First-principles data

Cs₂AgAuCl₆ (I4/mmm, tetragonal); HSE06 hybrid DFT (remark: doubtful: two programs disagree under PBEsol); calculated band gap E_g 1.81 eV
ordered LaSe₁.₅S₀.₅ (Imm2, orthorhombic); GW (G0W0@HSE06); calculated band gap E_g 2.27 eV
Y₃Rh₂In (P4/mmm, tetragonal); GGA-PBEsol; calculated band gap E_g 0.00 eV
KCuTe (P6̄m2, hexagonal), (112̄0) facet, 6.6 Å film; HISS; calculated band gap E_g 2.68 eV